{"formula": "ScAl5N6", "sg": "No. 12", "case": "(010) facet, 8.8 Å thick layer", "xc": "PBEsol", "surface energy [J/m²]": 3.53}
{"formula": "In2AlAs3", "sg": "I-4m2", "case": "(100) surface, 8.4 Å film", "xc": "r2SCAN", "surface energy [J/m²]": 0.65}
{"formula": "HfTiNbN3", "sg": "Imm2", "case": "(010) surface, 8.7 Å film", "xc": "PBE", "remark": "doubtful: it includes the strain energy of another functional's geometry", "surface energy [J/m²]": 1.26}
{"formula": "AgInSSe", "sg": "R3m", "case": "(11-20) surface, 3.8 Å film", "xc": "PBEsol", "surface energy [J/m²]": 0.22}
{"formula": "β-beryllium oxide", "case": "(001) facet, 9.4 Å thick layer", "xc": "PBE+D3", "remark": "doubtful: it includes the strain energy of another functional's geometry", "surface energy [J/m²]": 2.12}
{"formula": "CsCl-type cesium iodide", "case": "(110) facet, 6.6 Å thick layer", "xc": "PBE", "surface energy [J/m²]": 0.10}
{"formula": "chalcopyrite copper gallium diselenide", "case": "(110) facet, 3.9 Å thick layer", "xc": "PBE", "remark": "doubtful: it includes the strain energy of another functional's geometry", "surface energy [J/m²]": 0.23}
{"formula": "CaBAs", "sg": "C2/m", "case": "(010) surface, 3.6 Å film", "xc": "PBEsol", "remark": "doubtful: the cells may differ in a second way, such as a distortion that only some of them made, so their differences needn't come from the stated change", "surface energy [J/m²]": 0.42}
{"formula": "Sn2SeTe", "sg": "C2/m", "case": "(100) surface, 14.2 Å film", "xc": "PBEsol", "surface energy [J/m²]": 0.36}
{"formula": "LiCoPO4", "sg": "I-4", "case": "(100) surface, 9.5 Å film", "xc": "PBEsol", "remark": "doubtful", "surface energy [J/m²]": 0.66}
{"formula": "Al2CS", "sg": "No. 160", "case": "(11-20) facet, 10.4 Å thick layer", "xc": "SevenNet-0 (machine-learned potential)", "surface energy [J/m²]": 0.88}
{"formula": "ordered PbS0.5Se0.5", "sg": "No. 129", "case": "(100) facet, 4.3 Å thick layer", "xc": "PBEsol", "surface energy [J/m²]": 0.25}
{"formula": "Au", "sg": "Fm-3m", "case": "(001) surface, 10.2 Å film", "xc": "RPBE", "remark": "doubtful: it includes the strain energy of another functional's geometry", "surface energy [J/m²]": 0.55, "expt.": "Au (Fm-3m): mean surface energy 1.4 J/m² (solid-vapor)"}
{"formula": "Bi2O2S", "sg": "I4/mmm", "case": "(100) surface, 5.7 Å film", "xc": "SevenNet-0 (machine-learned potential)", "surface energy [J/m²]": 0.67}
{"formula": "MgBC", "sg": "P-6m2", "case": "(11-20) surface, 5.7 Å film", "xc": "PET-OMAD-S (machine-learned potential)", "surface energy [J/m²]": 1.73}
{"formula": "Pd2Au3Ag", "sg": "No. 12", "case": "(100) facet, 9.3 Å thick layer", "xc": "LDA", "remark": "doubtful: it includes the strain energy of another functional's geometry", "surface energy [J/m²]": 1.59}
{"formula": "Ti2CN", "sg": "No. 123", "case": "(110) facet, 4.2 Å thick layer", "xc": "PBE", "remark": "doubtful: it includes the strain energy of another functional's geometry", "surface energy [J/m²]": 1.50}
{"formula": "Co6Pd", "sg": "No. 12", "case": "(100) facet, 12.6 Å thick layer", "xc": "vdW-DF-C09", "remark": "doubtful: it includes the strain energy of another functional's geometry", "surface energy [J/m²]": 2.97}
{"formula": "B2 ruthenium aluminide", "case": "(110) facet, 4.2 Å thick layer", "xc": "LDA", "remark": "doubtful: it includes the strain energy of another functional's geometry", "surface energy [J/m²]": 2.78}
{"formula": "hcp lanthanum", "sg": "No. 194", "case": "(0001) facet, 18.2 Å thick layer", "xc": "r²SCAN+D3(BJ)", "remark": "doubtful: it includes the strain energy of another functional's geometry", "surface energy [J/m²]": 0.90}
{"formula": "fluorite-type platinum dialuminide", "case": "(110) facet, 4.2 Å thick layer", "xc": "PET-MAD-S 1.6 (machine-learned potential)", "surface energy [J/m²]": 1.50}
{"formula": "NiSnSb2", "sg": "No. 160", "case": "(11-20) facet, 4.2 Å thick layer", "xc": "SevenNet-0 (machine-learned potential)", "surface energy [J/m²]": 0.35}
{"formula": "BeZn2S2Se", "sg": "No. 156", "case": "(11-20) facet, 5.6 Å thick layer", "xc": "PW91", "remark": "doubtful: it includes the strain energy of another functional's geometry", "surface energy [J/m²]": 0.35}
{"formula": "CuSi2P3", "sg": "P3m1", "case": "(11-20) surface, 5.6 Å film", "xc": "PBE", "surface energy [J/m²]": 0.46}